{"formula": "MnRhBe2", "sg": "Fm-3m", "xc": "r2SCAN", "volume [Å³/atom]": 10.6}
{"formula": "ZnInAlTe4", "sg": "I-4", "xc": "r2SCAN", "density [g/cm³]": 5.23, "energy above competing phases [meV/atom]": 1, "cohesive energy [eV/atom]": 2.90}
{"formula": "Mg2Ge2As3P", "sg": "C2", "case": "(101) surface", "xc": "r2SCAN", "surface energy [J/m2]": 0.73}
{"formula": "Ta2NiAs", "sg": "P2_1/m", "xc": "the Boltzmann equation for a metal (r²SCAN, scaled by Ziman's formula, with PBEsol's spin-orbit correction)", "phonon-limited resistivity at 77 K by Ziman's formula in r2SCAN, with any correction for spin-orbit coupling [μΩ cm]": 7.35}